We ran r²SCAN on CdMgSiS4 (I-4) and found that its formation energy is -1.00 eV per atom.